Simulation summary

GGA-PBEsol run on CuIn in P6_3/mmc, no. 194 finished: E_form = 0.04 eV per atom
GGA-PBEsol run on Cs3RbAuI2Cl in Pm (remark: doubtful) finished: me* = 0.63 m_e
HSE06+D3(BJ) run on ZrTe in P4/nmm, +2.4% biaxial strain in the (001) plane, other dimensions held finished: computed energy band gap = 0.00 eV
DFT-LDA run on CuPd2Sc3 in P4/mmm, no. 123 finished: density of states within about 0.2 eV of the Fermi energy = 0.693 states/eV per atom